Computed values

Q: What does PBEsol, with independent particles give for Mo1 N1 Re1 (No. 186) (gap: HSE06, wavelength: 365, period: 100, width: 30, height: 150)?
A: The film n at 365 nm is 4.07 and the optical constant k of the film at 365 nm is 3.03.

Q: What does r2SCAN, with independent particles give for Bi2 S4 Sn1 (No. 62) (gap: own, wavelength: 365, period: 100, width: 30, height: 150)?
A: The film n at 365 nm is 3.74 and the optical constant k of the film at 365 nm is 2.69.

Q: What does r2SCAN with the gap of HSE06, with independent particles give for Ba1 Cu2 O4 (No. 88) (gap: HSE06, wavelength: 365, period: 100, width: 30, height: 150)?
A: The film n at 365 nm is 3.01 and the optical constant k of the film at 365 nm is 1.02.

Task: estimate the r2SCAN, with independent particles result for Mo2CuGa2Al3 (P-4m2) (gap: HSE06, wavelength: 365, period: 100, width: 30, height: 150).
Answer: film n at 365 nm 3.96 and optical constant k of the film at 365 nm 2.76